Within PET-OMat-S (machine-learned potential), tetragonal MoMgSr2O6 is found to have a lowest ω_opt(Γ) (< 0 if imaginary) of 37.94 cm⁻¹.